DFT results

1. B for Si in plane 1 (site 1, with 1 Ti and 4 Si as neighbours) at a contact of amorphous Ti0.50Si0.50 on Si, sample 10: a tunnelling model on HSE06 + spin-orbit coupling log10 of the specific contact resistance in Ω cm² -8.38